First-principles data

Mg2Pd (#225)
functional: rVV10
density of states N(E) averaged over approximately EF ± 0.2 eV: 0.326 states/eV per atom
mean Fermi velocity ⟨vF⟩: 10.13 10⁵ m/s

WNb2S4Se2 (#156)
functional: vdW-DF2
density of states N(E) averaged over approximately EF ± 0.2 eV: 0.675 states/eV per atom